DFT results

CHGNet 0.3.0 (machine-learned potential) run on O6PbSnTi2 (No. 155) finished: V/N = 12.4 Å^3/atom